Q: What does HSE06 give for O on N's site next to O on N's site in h-BN (P63/mmc) (at the measured lattice, charge +1, spin 1/2, about Cs symmetry, nucleus: O with 3 B at 1.45 to 1.56 Å, part of the defect, 1.56 Å from the atom with the most spin, mean of 2 alike)?
A: The N_p↑ − N_p↓ in the atom's PAW sphere is 0.023 electrons.

Q: What does HSE06 give for Mn on Zr's site in monoclinic ZrO2 (P21/c) (charge 0, spin 3/2, about C1 symmetry, nucleus: O with 1 Mn at 1.84 Å and 2 Zr at 2.10 to 2.18 Å, 1.84 Å from the atom with the most spin)?
A: The N_p↑ − N_p↓ in the atom's PAW sphere is -0.005 electrons.